Computed values

Within r2SCAN, a neutral indium vacancy (site 4 of 5) in In5GaP3As3 (Pmm2) (supercell of 24 atoms) is found to have an average nearest-neighbor outward relaxation at the defect site of -0.483 Å and a maximum host-atom displacement of 1.255 Å.
Oxygen replacing nitrogen (site 3 of 4) in Hf6ZrN7 (C2/m) (1 of 21 replaced) was studied in SevenNet-0 (machine-learned potential), where its substitution energy E_sub equals -0.83 eV.
A (010) slab of Au3InAl (P2_1/m) (8.5 Å thick layer) was studied in PBEsol, where its E_vac − EF equals 4.58 eV.
Within r2SCAN, a (110) slab of Mn2FeGa (F-43m) (8.0 Å thick layer) is found to have a magnetic moment per atom of 2.06 μB/atom.
TiMn2Co6As6 (R-3) was studied in BEEF-vdW, where its DOS within ~0.4 eV of EF equals 0.827 states/eV per atom, its spin polarisation in the vicinity of the Fermi level equals -6.07 % and its maximum local spin moment equals 3.611 μB.
Within HSE06, neutral aluminum on the titanium site (site 2 of 2) in Ti4GaAlN2 (P-6m2) (32-atom supercell, elemental reference states) (remark: doubtful: it includes the strain energy of another functional's geometry) is found to have a formation enthalpy of 2.10 eV.
Within HSE06, the (001) surface of Ta5NbW6 (Immm) (6.8 Å film) is found to have a DOS within ~0.2 eV of EF of 0.741 states/eV per atom.
Within r2SCAN, germanium replacing silicon (next to 6 Ti and 3 Zr) in ZrTiSi (P31m) (1 of 9 replaced) is found to have a cell length a of 7.044 Å, a cell length c of 3.700 Å, an average distance from the impurity site to the 9 nearest atoms of 2.672 Å and a per-atom volume change ΔV/V0 of 0.313 %.
Within rVV10, the (0001) surface of Co3Zn2Ge2 (R-3m) (19.3 Å film) (remark: doubtful: it includes the strain energy of another functional's geometry) is found to have a surface energy σ of 1.54 J m⁻².
Mn2Pd3Au6 (C2/m) was studied in OFR2, where its DOS within ~0.4 eV of EF equals 0.370 states/eV per atom, its spin polarisation in the vicinity of the Fermi level equals -22.36 % and its maximum local spin moment equals 4.033 μB.
Within SCAN+rVV10, chlorine replacing iodine in TlBr2I (P6_3/mmc) (1 of 8 replaced) is found to have a calculated widest gap in the density of states around EF of 1.710 eV and a calculated highest occupied to lowest unoccupied eigenvalue gap of 1.710 eV.
Within SevenNet-l3i5 (machine-learned potential), the (010) surface of CoNiTe4 (C2/m) (7.7 Å film) is found to have a surface energy σ of 0.52 J m⁻².
Within PBEsol, a (110) slab of AgAsO3 (C2/m) (16.3 Å thick layer) is found to have an E_vac − E_VBM of 6.13 eV.
ordered Ba0.75Ca0.25Te (Cmmm) was studied in DD-r2SCANH, where its calculated widest gap in the density of states around EF equals 2.805 eV and its calculated highest occupied to lowest unoccupied eigenvalue gap equals 2.805 eV.
A (10-11) slab of AlB2-type titanium diboride (P6/mmm) (12.1 Å thick layer) was studied in PBEsol, where its DOS within ~0.2 eV of EF equals 0.249 states/eV per atom.
Within PBEsol, a neutral Pt-on-Al antisite in Zr3PtCu2Al3 (P31m) (27-atom cell) is found to have a DOS within ~0.4 eV of EF of 0.665 states/eV per atom.